CoMnO3 in R-3 was studied in SevenNet-l3i5 (machine-learned potential), where its V/N equals 10.1 Å³ per atom.